First-principles data

Crystal; System; Method; Remark; Core-level Zn 2p binding-energy shift (relative to its element's mean in the defect-free film) [eV]
amorphous InZnO_x (In/Zn = 1/2); "Zn atom (neighbours O at 1.88, 1.92, 2.03 and 2.06 Å; nearest metal Zn at 2.82 Å; 2.57 Å from the defect) at interstitial H (charge +1; as a hydroxyl; nearest metals Zn at 2.3 Å, Zn at 2.4 Å, In at 2.5 Å, Zn at 2.5 Å and Zn at 2.6 Å)"; LAK ΔSCF on r²SCAN geometries; "not checked against measurements; a learned potential made the glass; without the cell's charged background, about 0.2 eV higher per unit of positive charge"; 0.23